* wz-ZnO with a cation-site Ca concentration of 8.33%, (0001) monodomain film, in-plane biaxial strain +2%, a single quasi-random Zn44Ca4O48 configuration: r2SCAN+rVV10 e33 (clamped-ion) -0.57 C m⁻², internal-strain part of the piezoelectric stress constant e33 2.41 C m⁻², clamped-ion elastic stiffness constant c33 263 GPa
* α-cristobalite SiO2(101) with 4.9 single silanols per nm², reaction O-Hf(OMe)3* + H2O → O-Hf(OH)(OMe)2* + MeOH (co-reactant's ligand exchange; following O-H* + Hf(OMe)4 → O-Hf(OMe)3* + MeOH; the grafted Hf is bonded to one O and one OH of the surface), 1.63 nm² cell: transition-state theory on HSE06-D3(BJ)//r2SCAN+rVV10 (remark: r2SCAN+rVV10 missed its lab check on barriers; the products lie above the transition state) log10 k (s⁻¹) for barrier crossing from the adsorbed state, 100 °C 8.9, log10 k (s⁻¹) for barrier crossing from the adsorbed state, 200 °C 9.6, log10 k (s⁻¹) for barrier crossing from the adsorbed state, 300 °C 10.1, log10 k (s⁻¹) for barrier crossing from the adsorbed state, 400 °C 10.4